Calculated properties

MgO in Fm-3m, Ti-for-Mg substitution complexed with a B-for-Mg substitution (Ti_Mg–B_Mg), charge +3, atom: O with 1 Ti at 1.92 Å and 4 Mg at 2.07 to 2.20 Å, 1.9 Å from the defect
functional: HSE06 ΔSCF on r²SCAN geometries
remark: such values missed their lab check
core-level O 1s binding-energy shift (relative to the perfect crystal): 1.34 eV

hydroxylated anatase TiO2(001), with 4.7 terminal OH per nm², O atom (in Cl2HOTi; bonded to H and Ti, and to Ti of the surface) of the adsorbed product of the step O-TiCl3* + H2O → O-TiCl2(OH)* + HCl (earlier: TiCl4 binds at O-H and loses Cl as HCl), coverage 0.78 per nm²
functional: HSE06 ΔSCF on r²SCAN+rVV10 geometries
remark: not checked against measurements; the real surface's full reconstruction is left out; the product may have lower forms
core-level O 1s binding-energy shift (relative to O bonded to 2 H in gaseous H2O): -2.44 eV

amorphous HfO2 on amorphous SiO2, O atom (bonded to 3 Hf at 2.01 to 2.07 Å; 2.1 Å from the defect's centre; 3.0 Å into the amorphous HfO2 from the interface) at interstitial H (charge -1; 2.9 Å into the amorphous HfO2 from the interface) in a stack
functional: r²SCAN ΔSCF on HSE06 geometries
remark: atoms' shifts narrowly missed their lab check; one small model of the interface; includes a wider rearrangement of the stack
core-level O 1s binding-energy shift (relative to the same atom without the defect): -0.42 eV

InGaZnO4 (amorphous, quench rate = 3 K/ps), O atom (neighbours Ga at 1.82 Å (which has 4 O), Zn at 1.94 Å (4 O), In at 2.07 Å (5 O)), undefected host, quenched structure no. 6
functional: HSE06 ΔSCF on r²SCAN geometries
remark: not checked against measurements; a learned potential made the glass
core-level O 1s binding-energy shift (relative to its element's mean in the defect-free film): -0.08 eV